| compound | symmetry | case | method | remark | computed maximum bandgap in the neighbourhood of the Fermi energy [eV] | computed HOMO-LUMO energy gap ΔE_HL [eV] |
|---|---|---|---|---|---|---|
| YCd2SbO6 | R3 | Sn substituting for Sb, 1 in 4 | HSE06 | doubtful: the run may have ended in a false, metastable or unconverged electronic or spin state | 3.130 | 0.000 |